We ran transition-state theory on rev-vdW-DF2 with r²SCAN+rVV10's prefactor on a single Na adatom on Ge(100)-(2×1), with one H on each dimer atom (remark: the same calculation in r2SCAN+rVV10 missed its lab check on barriers; it lies within the top layers, so is no ordinary adatom) and found that its hopping rate per path in the second easiest direction at 25 °C is 3.3e+06 s⁻¹, its hopping rate per path in the second easiest direction at 100 °C is 4.2e+07 s⁻¹, its hopping rate per path in the second easiest direction at 250 °C is 7.7e+08 s⁻¹ and its hopping rate per path in the second easiest direction at 400 °C is 3.8e+09 s⁻¹.

We ran transition-state theory on PBEsol with r²SCAN+rVV10's prefactor on an individual Sn atom on the (100) surface of W (remark: the same calculation in r2SCAN+rVV10 missed its lab check on barriers) and found that its hopping rate per path in the second easiest direction at 25 °C is 1.1e-13 s⁻¹, its hopping rate per path in the second easiest direction at 100 °C is 1.5e-08 s⁻¹, its hopping rate per path in the second easiest direction at 250 °C is 0.011 s⁻¹ and its hopping rate per path in the second easiest direction at 400 °C is 19 s⁻¹.

We ran transition-state theory on r²SCAN+rVV10 with PBEsol's prefactor on an individual W atom on the (110) surface of Rh (remark: this method missed its lab check on barriers; the adatom is metastable, as it's lower once it enters or rearranges the surface; the slab's magnetism may be an artefact) and found that its hopping rate per path in the second easiest direction at 25 °C is 2.9e-26 s⁻¹, its hopping rate per path in the second easiest direction at 100 °C is 1.1e-18 s⁻¹, its hopping rate per path in the second easiest direction at 250 °C is 4.9e-10 s⁻¹ and its hopping rate per path in the second easiest direction at 400 °C is 3e-05 s⁻¹.

When an isolated H adatom on clean wurtzite ZnO(10-10) is calculated with transition-state theory on rev-vdW-DF2 with r²SCAN+rVV10's prefactor (remark: the same calculation in r2SCAN+rVV10 missed its lab check on barriers), the hopping rate per path in the second easiest direction at 25 °C is 7.1e-17 s⁻¹, the hopping rate per path in the second easiest direction at 100 °C is 6.1e-11 s⁻¹, the hopping rate per path in the second easiest direction at 250 °C is 0.00038 s⁻¹ and the hopping rate per path in the second easiest direction at 400 °C is 2.4 s⁻¹.

When a single Na adatom on bare RuAl(110) is calculated with transition-state theory on RPBE with rev-vdW-DF2's prefactor (remark: the same calculation in r2SCAN+rVV10 missed its lab check on barriers; only a scale, as the barrier is under 3 kT), the hopping rate per path in the second easiest direction at 250 °C is 1.1e+11 s⁻¹ and the hopping rate per path in the second easiest direction at 400 °C is 2.1e+11 s⁻¹.

We ran transition-state theory on PBEsol with r²SCAN+rVV10's prefactor on a single niobium adatom on a bare AlN(10-10) surface (remark: the same calculation in r2SCAN+rVV10 missed its lab check on barriers; assumes that the spin changes freely along the path; functionals disagree on its spin) and found that its hopping rate per path in the second easiest direction at 25 °C is 2.5e-36 s⁻¹, its hopping rate per path in the second easiest direction at 100 °C is 1.6e-26 s⁻¹, its hopping rate per path in the second easiest direction at 250 °C is 2.5e-15 s⁻¹ and its hopping rate per path in the second easiest direction at 400 °C is 4e-09 s⁻¹.

We ran transition-state theory on r²SCAN+rVV10 on a single sulfur adatom on a bare InP(110) surface (remark: this method missed its lab check on barriers; probably depends on the cell's size) and found that its hopping rate per path in the second easiest direction at 25 °C is 0.00030 s⁻¹, its hopping rate per path in the second easiest direction at 100 °C is 0.52 s⁻¹, its hopping rate per path in the second easiest direction at 250 °C is 2600 s⁻¹ and its hopping rate per path in the second easiest direction at 400 °C is 290000 s⁻¹.

We ran transition-state theory on RPBE with PBEsol's prefactor on a single Pb adatom on Ru(10-10) (remark: the same calculation in r2SCAN+rVV10 missed its lab check on barriers; the program warned about an electronic state; the slab's magnetism may be an artefact) and found that its hopping rate per path in the second easiest direction at 25 °C is 0.0079 s⁻¹, its hopping rate per path in the second easiest direction at 100 °C is 5.7 s⁻¹, its hopping rate per path in the second easiest direction at 250 °C is 10000 s⁻¹ and its hopping rate per path in the second easiest direction at 400 °C is 650000 s⁻¹.